Ca3(CN2)S2 (space group P-3m1) by r2SCAN+U, scaled to measurement => r2SCAN+U-derived photon energy of Mn(II) emission 2.07 eV
La-Th compound LaTh₂ (space group P6/mmm) by PBE => total magnetic moment per atom 0.00 μ_B/atom